Calculated properties

harmonic transition-state theory on optB88-vdW//rev-vdW-DF2 gives MoO$_2$Br$_2$* dissociation to MoOBr$_2$* + O* on Br/Mo(110) with 5.3 Br atoms/nm² (cell cross-section 1.12 nm^2) (remark: the same calculation in rev-vdW-DF2 missed its lab check on clean surfaces' barriers; the saddle has no imaginary mode on a rigid slab; the layer rearranges into a higher form than its reference, and a lower one may exist; may be too fast, as any rise to the separated fragments isn't counted) a log10(s$_r$) at 300 °C, with s$_r$ the reactive sticking coefficient without blocking by the layer of 0.0.

harmonic transition-state theory on r²SCAN+rVV10//rev-vdW-DF2 predicts that the reaction Ru(cymene)(chd)* → Ru(chd)* + cymene* on Ru(0001) precovered with 0.6 cymene per nm² (1.59 nm² cell, chd: 1,3-cyclohexadiene, cymene: p-cymene) (remark: the same calculation in rev-vdW-DF2 missed its lab check on clean surfaces' barriers; the barrier may be too high, as the path starts above the reactants' lowest state; any barrier to entering the layer is left out; may be too fast, as any rise to the separated fragments isn't counted) has a log10(s$_r$) at 300 °C, with s$_r$ the reactive sticking coefficient without blocking by the layer of 0.0.